transition-state theory on HSE06-D3(BJ)//r2SCAN+rVV10 predicts that the etch step (*Ge)SiF3 + *Ge-F → *Ge + *Ge + SiF4(g) (SiF4 leaving, with a neighbour's F; once the site has reacted with 2 F2; Ge in place of two of the site's Si neighbours) on Si(100)-(2×1), with one F on each dimer atom (1.18 nm² cell) (remark: r2SCAN+rVV10 missed its lab check on barriers) has a log10 of the rate constant of the barrier-crossing step at 25 °C, with k in s⁻¹ of 2.5, a log10 of the rate constant of the barrier-crossing step at 250 °C, with k in s⁻¹ of 6.9 and a log10 of the rate constant of the barrier-crossing step at 600 °C, with k in s⁻¹ of 9.3. transition-state theory on RPBE//r2SCAN+rVV10 gives the reaction Cl* + H* → HCl(g) (recombinative desorption) at the two atoms of one dimer (Ge-Cl and Ge-H) on otherwise clean Si(001)-2×1, with its top three layers of Ge (2.36 nm² cell) (remark: r2SCAN+rVV10 missed its lab check on barriers) a log10 of k in 1/s for the activated step at a temperature of 400 °C of 1.4, a log10 of k in 1/s for the activated step at a temperature of 600 °C of 4.2, a log10 of k in 1/s for the activated step at a temperature of 800 °C of 5.9 and a log10 of k in 1/s for the activated step at a temperature of 1000 °C of 7.1. transition-state theory on r2SCAN+rVV10 gives the reaction O-SiH2(NEt2)* → O-SiH2(NHEt)* + CH2=CH2 (alkene elimination; following O-H* + SiH2(NEt2)2 → O-SiH2(NEt2)* + HNEt2; the grafted Si is bonded to one O of the surface) on hydroxylated (101) surface of α-cristobalite SiO₂, 4.9 OH nm⁻², all single silanols (1.63 nm² slab cell) (remark: not checked against measurements) a log10 of k in 1/s for the activated step at a temperature of 100 °C of -12.8, a log10 of k in 1/s for the activated step at a temperature of 200 °C of -7.3, a log10 of k in 1/s for the activated step at a temperature of 300 °C of -3.8 and a log10 of k in 1/s for the activated step at a temperature of 400 °C of -1.3.